Q: What does DFT (r2SCAN) give for an interstitial Ni atom in low-density a-SiO2 (in charge state 0, mean value across supercells) (remark: not checked against measurements; the glass is a bond-switching model)?
A: The migration energy barrier to a distance of 10 Å, referenced to the lowest site is 1.37 eV.